- amorphous SiO2 with 4.1 OH per nm², reaction O-[C4H12NSi]* + Hf(NO3)4 → O-Hf(NO3)3* + [C4H12NSi]NO3 at a full inhibitor layer of bis(dimethylamino)dimethylsilane (bound by SiMe2(NMe2)2 + H* → SiC4H12N* + C2H7N; 2.1 per nm²), less one molecule per cell,, 1.45 nm² cell, gas at 10 Pa: transition-state theory on r²SCAN+rVV10 (remark: not checked against measurements; one patch of a glass that a learned potential made; the reference layer relaxed to a lower form; the slab has a lower form; with estimated vibrations) log10 of the site-normalized net reaction rate in s⁻¹ at 150 °C, with competing channels neglected -16.1, log10 of the site-normalized net reaction rate in s⁻¹ at 250 °C, with competing channels neglected -13.5, log10 of the site-normalized net reaction rate in s⁻¹ at 350 °C, with competing channels neglected -11.8
- clean TiN(100) surface, reaction [C2H3O2]* + Ru(dmbd)(CO)3 → [C2H3O2]Ru(dmbd)(CO)2* + CO (Ru(dmbd)(CO)3 = tricarbonyl(2,3-dimethylbutadiene)ruthenium) at a full inhibitor layer of acetic acid (bound by AcOH → C2H3O2* + ½ H2; 5.6 per nm²), less one molecule per cell,, 1.78 nm² surface unit cell, gas-phase pressure of 10 Pa: transition-state theory on optB88-vdW//r²SCAN+rVV10 (remark: not checked against measurements; a spectator ligand has slipped on or left its metal; an upper limit; assumes that the by-product leaves freely; its electronic state is in doubt; no saddle was found; the final products' energy is unknown; the products lie above the transition state; with estimated vibrations) log10 of the site-normalized net reaction rate in s⁻¹ at 150 °C, with competing channels neglected -20.9, log10 of the site-normalized net reaction rate in s⁻¹ at 250 °C, with competing channels neglected -17.3, log10 of the site-normalized net reaction rate in s⁻¹ at 350 °C, with competing channels neglected -15.0
- bare W(110) surface, reaction HfCp2Me2 → Hf(C5H5)2Me* + Me* (HfCp2Me2 = bis(cyclopentadienyl)dimethylhafnium) at a full inhibitor layer of 3-hexyne (bound by hexyne → C6H9* + ½ H2; 3.4 per nm²), 1.48 nm² surface unit cell, gas-phase pressure of 10 Pa: transition-state theory on rev-vdW-DF2//r²SCAN+rVV10 (remark: not checked against measurements; a product has no bond to the surface, and might desorb; with estimated vibrations) log10 of the site-normalized net reaction rate in s⁻¹ at 150 °C, with competing channels neglected -32.6, log10 of the site-normalized net reaction rate in s⁻¹ at 250 °C, with competing channels neglected -27.2, log10 of the site-normalized net reaction rate in s⁻¹ at 350 °C, with competing channels neglected -24.3
- amorphous Al2O3 film surface with an areal OH density of 7.2/nm², reaction O-[C3H9Si]* + HfCl4 → O-HfCl3* + [C3H9Si]Cl at a full inhibitor layer of (dimethylamino)trimethylsilane (bound by SiMe3(NMe2) + H* → SiC3H9* + C2H7N; 2.7 per nm²), less one molecule per cell,, 1.11 nm² surface unit cell, gas-phase pressure of 10 Pa: transition-state theory on optB88-vdW//r²SCAN+rVV10 (remark: not checked against measurements; one patch of a glass that a learned potential made; the slab has a lower form; with estimated vibrations) log10 of the site-normalized net reaction rate in s⁻¹ at 150 °C, with competing channels neglected -8.3, log10 of the site-normalized net reaction rate in s⁻¹ at 250 °C, with competing channels neglected -4.2, log10 of the site-normalized net reaction rate in s⁻¹ at 350 °C, with competing channels neglected -1.5
- amorphous HfO2 film surface with an areal OH density of 6.7/nm², reaction [C2H5O]* + HfCp(NMe2)3 → NMe2* + [C2H5O]Hf(C5H5)(NMe2)2 (HfCp(NMe2)3 = (cyclopentadienyl)tris(dimethylamido)hafnium) at a full inhibitor layer of ethanol (bound by EtOH + OH* → C2H5O* + H2O; 5.9 per nm²), less one molecule per cell,, 1.19 nm² surface unit cell, gas-phase pressure of 10 Pa: transition-state theory on rev-vdW-DF2//r²SCAN+rVV10 (remark: not checked against measurements; a higher saddle may lie on the way; from a constrained structure, not a true saddle; in the adsorbed product the ligand only bridges to the surface; one patch of a glass that a learned potential made; other bonds change too; the constraint may raise the top; the separated products may be too high; with estimated vibrations) log10 of the site-normalized net reaction rate in s⁻¹ at 150 °C, with competing channels neglected -36.5, log10 of the site-normalized net reaction rate in s⁻¹ at 250 °C, with competing channels neglected -30.9, log10 of the site-normalized net reaction rate in s⁻¹ at 350 °C, with competing channels neglected -27.1
- amorphous Si3N4 with surface densities of 4.3 NH2 and 4.3 NH per nm², reaction CH3O3S* + H2O → MeSO3H + OH* at a full inhibitor layer of methanesulfonic acid (bound by MeSO3H + NH2* → CH3SO3* + NH3; 3.4 per nm²), 1.16 nm² surface unit cell, gas-phase pressure of 10 Pa: transition-state theory on r²SCAN+rVV10 (remark: this method missed its lab check on layers' densities and losses; its edge-sharing tetrahedra may be unusually reactive; one patch of a glass that a learned potential made; the loss may only thin the layer; the slab has a lower form) log10 of the site-normalized net reaction rate in s⁻¹ at 150 °C, with competing channels neglected -13.0, log10 of the site-normalized net reaction rate in s⁻¹ at 250 °C, with competing channels neglected -10.4, log10 of the site-normalized net reaction rate in s⁻¹ at 350 °C, with competing channels neglected -8.6, log10 of the site-normalized net reaction rate in s⁻¹ at 450 °C, with competing channels neglected -7.3
- bare Pt(111) surface, reaction HfCl4 → HfCl3* + Cl* at a full inhibitor layer of acetic acid (bound by AcOH → C2H3O2* + ½ H2; 7.2 per nm²), less one molecule per cell,, 1.67 nm² surface unit cell, gas-phase pressure of 10 Pa: transition-state theory on rev-vdW-DF2//r²SCAN+rVV10 (remark: not checked against measurements; an inhibitor lifts off the surface, over an unknown barrier; includes a rearrangement of the surface; the inhibitors move aside, over an unknown barrier; the product can fall back, so it assumes a further step that takes 1 s; with estimated vibrations) log10 of the site-normalized net reaction rate in s⁻¹ at 150 °C, with competing channels neglected 1.8, log10 of the site-normalized net reaction rate in s⁻¹ at 250 °C, with competing channels neglected -0.9, log10 of the site-normalized net reaction rate in s⁻¹ at 350 °C, with competing channels neglected -2.7
- amorphous WO3 with an OH density of 4.1 nm⁻², as a model of native W oxide, reaction O-H* + SiMe3(NMe2) → O-SiMe3* + HNMe2 (SiMe3(NMe2) = (dimethylamino)trimethylsilane), 1.46 nm² surface unit cell, gas-phase pressure of 10 Pa: transition-state theory on optB88-vdW//r²SCAN+rVV10 (remark: r2SCAN+rVV10 missed its lab check on sticking probabilities; a higher saddle may lie on the way; a lower path may exist; no saddle was found; one patch of a glass that a learned potential made; with estimated vibrations) log10 of the site-normalized net reaction rate in s⁻¹ at 150 °C, with competing channels neglected 4.4, log10 of the site-normalized net reaction rate in s⁻¹ at 250 °C, with competing channels neglected 4.3, log10 of the site-normalized net reaction rate in s⁻¹ at 350 °C, with competing channels neglected 4.2, log10 of the site-normalized net reaction rate in s⁻¹ at 450 °C, with competing channels neglected 4.0
- bare Mo(110) surface, reaction Mo(cht)(CO)3 → Mo(cht)(CO)2* + CO* (Mo(cht)(CO)3 = tricarbonyl(cycloheptatriene)molybdenum) at a full inhibitor layer of butanal (bound by butanal → C4H7O* + ½ H2; 5.9 per nm²), 1.54 nm² surface unit cell, gas-phase pressure of 10 Pa: transition-state theory on optB88-vdW//r²SCAN+rVV10 (remark: not checked against measurements; from a constrained structure, not a true saddle; the final products' energy is unknown; with estimated vibrations) log10 of the site-normalized net reaction rate in s⁻¹ at 150 °C, with competing channels neglected -51.0, log10 of the site-normalized net reaction rate in s⁻¹ at 250 °C, with competing channels neglected -42.1, log10 of the site-normalized net reaction rate in s⁻¹ at 350 °C, with competing channels neglected -36.0
- bare Ru(0001), reaction [C5H7N2]* + Ru(tmm)(CO)3 → [C5H7N2]Ru(tmm)(CO)2* + CO (Ru(tmm)(CO)3 = tricarbonyl(trimethylenemethane)ruthenium) at a full inhibitor layer of 1,3-dimethylimidazol-2-ylidene (bound by IMe → C5H7N2* + ½ H2; 3.8 per nm²), less one molecule per cell,, 1.57 nm² cell, gas at 10 Pa: transition-state theory on r²SCAN+rVV10 (remark: not checked against measurements; from a constrained structure, not a true saddle; the product can fall back, so it assumes a further step that takes 1 s; the top may be a constrained point on the way into the layer; with estimated vibrations) log10 of the site-normalized net reaction rate in s⁻¹ at 150 °C, with competing channels neglected -11.0, log10 of the site-normalized net reaction rate in s⁻¹ at 250 °C, with competing channels neglected -10.9, log10 of the site-normalized net reaction rate in s⁻¹ at 350 °C, with competing channels neglected -9.2
- Cu2O(100) surface bearing 5.6 bridging OH groups per nm², representing the native oxide of copper, reaction O-H* + MoCl5 → O-MoCl4* + HCl at a full inhibitor layer of butanethiol (bound by BuSH + OH* → C4H9S* + H2O; 5.6 per nm²), less one molecule per cell,, 1.43 nm² surface unit cell, gas-phase pressure of 10 Pa: transition-state theory on optB88-vdW//r²SCAN+rVV10 (remark: not checked against measurements; with estimated vibrations) log10 of the site-normalized net reaction rate in s⁻¹ at 250 °C, with competing channels neglected 0.2, log10 of the site-normalized net reaction rate in s⁻¹ at 400 °C, with competing channels neglected -0.1, log10 of the site-normalized net reaction rate in s⁻¹ at 550 °C, with competing channels neglected -0.2
- amorphous TiO2 with 4.1 OH per nm², reaction Ru(tmm)(CO)3 → Ru(tmm)(CO)2* + CO (Ru(tmm)(CO)3 = tricarbonyl(trimethylenemethane)ruthenium) at a full inhibitor layer of aniline (bound by aniline + OH* → C6H6N* + H2O; 2.7 per nm²), less one molecule per cell,, 1.46 nm² cell, gas at 10 Pa: transition-state theory on HSE06-D3(BJ)//r²SCAN+rVV10 (remark: not checked against measurements; an unconfirmed saddle; one patch of a glass that a learned potential made; with estimated vibrations) log10 of the site-normalized net reaction rate in s⁻¹ at 150 °C, with competing channels neglected -10.4, log10 of the site-normalized net reaction rate in s⁻¹ at 250 °C, with competing channels neglected -8.6, log10 of the site-normalized net reaction rate in s⁻¹ at 350 °C, with competing channels neglected -7.3
- bare Cu(111), reaction Hf(NEtMe)4 → C12H31HfN4* + H* (by C-H scission; Hf(NEtMe)4 = tetrakis(ethylmethylamido)hafnium) at a full inhibitor layer of butanethiol (bound by BuSH → C4H9S* + ½ H2; 6.1 per nm²), 1.48 nm² cell, gas at 10 Pa: transition-state theory on r²SCAN+rVV10 (remark: not checked against measurements; a surface atom is drawn up, over an unknown barrier; from a constrained structure, not a true saddle; the final products' energy is unknown; with estimated vibrations) log10 of the site-normalized net reaction rate in s⁻¹ at 150 °C, with competing channels neglected -37.5, log10 of the site-normalized net reaction rate in s⁻¹ at 250 °C, with competing channels neglected -31.1, log10 of the site-normalized net reaction rate in s⁻¹ at 350 °C, with competing channels neglected -26.8
- amorphous Ta2O5 film surface with an areal OH density of 4.7/nm², reaction [C2H3O2]H* + Ru(EtCp)2 → [C2H3O2]Ru(EtCp)* + EtCpH (Ru(EtCp)2 = bis(ethylcyclopentadienyl)ruthenium) at a full inhibitor layer of acetic acid (bound by AcOH + OH* → C2H3O2* + H2O; 3.9 per nm²), 1.27 nm² surface unit cell, gas-phase pressure of 10 Pa: transition-state theory on r²SCAN+rVV10 (remark: not checked against measurements; one patch of a glass that a learned potential made; the reference layer relaxed to a lower form; the slab has a lower form; with estimated vibrations) log10 of the site-normalized net reaction rate in s⁻¹ at 150 °C, with competing channels neglected -11.4, log10 of the site-normalized net reaction rate in s⁻¹ at 250 °C, with competing channels neglected -9.3, log10 of the site-normalized net reaction rate in s⁻¹ at 350 °C, with competing channels neglected -7.8
- m-ZrO2(-111) hydroxylated with 4.5 bridging OH nm⁻², reaction O-H* + Ru(EtCp)2 → O-Ru(EtCp)* + EtCpH (Ru(EtCp)2 = bis(ethylcyclopentadienyl)ruthenium) at a full inhibitor layer of acetic acid (bound by AcOH + OH* → C2H3O2* + H2O; 4.5 per nm²), less one molecule per cell,, 1.33 nm² surface unit cell, gas-phase pressure of 10 Pa: transition-state theory on rev-vdW-DF2//r²SCAN+rVV10 (remark: not checked against measurements; with estimated vibrations) log10 of the site-normalized net reaction rate in s⁻¹ at 150 °C, with competing channels neglected -26.8, log10 of the site-normalized net reaction rate in s⁻¹ at 250 °C, with competing channels neglected -22.1, log10 of the site-normalized net reaction rate in s⁻¹ at 350 °C, with competing channels neglected -18.8